Simulation summary

With r2SCAN, we obtain for cubic Sc₄Ge₃ [I4̄3d] a plasma frequency of 0.75 eV, a √⟨v_F²⟩ of 2.10 ×10⁵ m/s and an interconnect figure of merit ρλ of 247 ×10⁻¹⁶ Ω m².

With r2SCAN, we obtain for tetragonal BaRh₂AsP [I4mm] a plasma frequency of 4.05 eV, a √⟨v_F²⟩ of 4.44 ×10⁵ m/s, an interconnect figure of merit ρλ of 14.6 ×10⁻¹⁶ Ω m², a smallest intraband plasma frequency of 3.62 eV, a maximum plasma energy ħω_p of 4.25 eV and a product of resistivity and electron mean free path along the most favourable axis of 13.3 ×10⁻¹⁶ Ω m².

Calculations on rhombohedral Ti₆GeN [R3̄m] with r2SCAN yield a plasma frequency of 2.43 eV, a √⟨v_F²⟩ of 2.74 ×10⁵ m/s, an interconnect figure of merit ρλ of 24.4 ×10⁻¹⁶ Ω m², a smallest intraband plasma frequency of 2.12 eV, a maximum plasma energy ħω_p of 2.94 eV and a product of resistivity and electron mean free path along the most favourable axis of 17.3 ×10⁻¹⁶ Ω m².

With r2SCAN+rVV10, we obtain for monoclinic La₄YTe₇ [Cm] a plasma frequency of 1.67 eV, a √⟨v_F²⟩ of 4.76 ×10⁵ m/s, an interconnect figure of merit ρλ of 85.4 ×10⁻¹⁶ Ω m², a smallest intraband plasma frequency of 0.79 eV, a maximum plasma energy ħω_p of 2.50 eV and a product of resistivity and electron mean free path along the most favourable axis of 39.3 ×10⁻¹⁶ Ω m².

Calculations on orthorhombic Sc₂HfRh₃ [Cmmm] with r2SCAN yield a plasma frequency of 5.25 eV, a √⟨v_F²⟩ of 5.08 ×10⁵ m/s, an interconnect figure of merit ρλ of 10.0 ×10⁻¹⁶ Ω m², a smallest intraband plasma frequency of 4.83 eV, a maximum plasma energy ħω_p of 5.58 eV and a product of resistivity and electron mean free path along the most favourable axis of 9.20 ×10⁻¹⁶ Ω m².

Calculations on tetragonal La₂RhPt₄Sn₃ [P4̄m2] with r2SCAN yield a plasma frequency of 3.03 eV, a √⟨v_F²⟩ of 3.62 ×10⁵ m/s, an interconnect figure of merit ρλ of 21.9 ×10⁻¹⁶ Ω m², a smallest intraband plasma frequency of 2.14 eV, a maximum plasma energy ħω_p of 3.39 eV and a product of resistivity and electron mean free path along the most favourable axis of 17.7 ×10⁻¹⁶ Ω m².

Calculations on orthorhombic CoRh₃ [Imm2] with r2SCAN yield a plasma frequency of 5.67 eV, a √⟨v_F²⟩ of 3.95 ×10⁵ m/s, an interconnect figure of merit ρλ of 6.63 ×10⁻¹⁶ Ω m², a smallest intraband plasma frequency of 5.00 eV, a maximum plasma energy ħω_p of 6.43 eV and a product of resistivity and electron mean free path along the most favourable axis of 5.48 ×10⁻¹⁶ Ω m².

With r2SCAN, we obtain for NbNi5Pt6 [Cmmm] a plasma frequency of 4.22 eV, a √⟨v_F²⟩ of 3.41 ×10⁵ m/s, an interconnect figure of merit ρλ of 11.2 ×10⁻¹⁶ Ω m², a smallest intraband plasma frequency of 3.94 eV, a maximum plasma energy ħω_p of 4.37 eV and a product of resistivity and electron mean free path along the most favourable axis of 10.3 ×10⁻¹⁶ Ω m².

With r2SCAN, we obtain for tetragonal MgCu₅Al₂ [P4/mmm] a plasma frequency of 8.04 eV, a √⟨v_F²⟩ of 11.7 ×10⁵ m/s, an interconnect figure of merit ρλ of 8.99 ×10⁻¹⁶ Ω m², a smallest intraband plasma frequency of 7.75 eV, a maximum plasma energy ħω_p of 8.18 eV and a product of resistivity and electron mean free path along the most favourable axis of 8.65 ×10⁻¹⁶ Ω m².

With r2SCAN, we obtain for rhombohedral BaNi₂Cu [R3m] a plasma frequency of 4.28 eV, a √⟨v_F²⟩ of 5.03 ×10⁵ m/s, an interconnect figure of merit ρλ of 15.2 ×10⁻¹⁶ Ω m², a smallest intraband plasma frequency of 2.42 eV, a maximum plasma energy ħω_p of 4.96 eV and a product of resistivity and electron mean free path along the most favourable axis of 11.4 ×10⁻¹⁶ Ω m².

With r2SCAN, we obtain for orthorhombic Au₃Zn₄ [Immm] a plasma frequency of 8.04 eV, a √⟨v_F²⟩ of 12.6 ×10⁵ m/s, an interconnect figure of merit ρλ of 10.0 ×10⁻¹⁶ Ω m², a smallest intraband plasma frequency of 6.87 eV, a maximum plasma energy ħω_p of 8.63 eV and a product of resistivity and electron mean free path along the most favourable axis of 9.08 ×10⁻¹⁶ Ω m².

With r2SCAN, we obtain for Ni6CuZn [P-6m2] a plasma frequency of 5.25 eV, a √⟨v_F²⟩ of 4.10 ×10⁵ m/s, an interconnect figure of merit ρλ of 8.86 ×10⁻¹⁶ Ω m², a smallest intraband plasma frequency of 5.08 eV, a maximum plasma energy ħω_p of 5.33 eV and a product of resistivity and electron mean free path along the most favourable axis of 8.74 ×10⁻¹⁶ Ω m².